First-principles data

* (11-20) VNbC2 surface (space group P-6m2), 4.5 Å thick film: PBEsol surface energy γ 3.3 J m-2
* Ru3Ag (space group P4/mmm): PBE (remark: doubtful) mean magnitude of the group velocity on the Fermi surface 3.722 10⁵ m/s
* (11-20) Zn3SeTe2 surface (space group P3m1), 4.2 Å thick film: PBEsol average distance from each atom to its closest neighbor 2.468 Å, geometric slab thickness excluding atomic radii 2.735 Å, shortest interatomic distance d_min 2.371 Å
* GeSb2S2Te2 (space group R3m), nanosheet, layer count 2: r2SCAN (remark: doubtful) valence band maximum below the vacuum level 6.3 eV
* (100) MoRuNi surface (space group C2/m), 9.3 Å thick film: r2SCAN WF 4.4 eV
* hexagonal nickel(II) selenide (space group P6_3/mmc), V_Se^× defect, cell size N_atoms = 32: r2SCAN average displacement of first-nearest-neighbor atoms away from the defect site 0.159 Å, largest displacement of a host atom 0.171 Å
* Ge2TeSe (space group Pmc2_1), nanosheet, layer count 2: PBE0@PBE (remark: doubtful: the cells may differ in a second way, such as a distortion that only some of them made, so their differences needn't come from the stated change) theoretical lowest direct band-gap energy E_dir 1.546 eV
* BiSbSeTe2 (space group R3m), nanosheet, layer count 2: PBE+D3(BJ) cleavage energy E_cl 0.5 J m-2
* (001) B33 ZrPt surface, 12.8 Å thick film: CHGNet 0.3.0 (machine-learned potential) surface energy γ 1.0 J m-2
* (010) TiNbGe2 surface (space group Cmmm), 9.4 Å thick film: PBE (remark: doubtful: it includes the strain energy of another functional's geometry) surface energy γ 1.1 J m-2
* ZrGeTe4 (space group Cmc21), (110) surface, 7.7 Å film: PBE0@PBE theoretical lowest direct band-gap energy E_dir 1.651 eV
* (11-20) LuAuGe surface (space group P6_3mc), 4.3 Å thick film: PBE (remark: doubtful: it includes the strain energy of another functional's geometry) surface energy γ 1.2 J m-2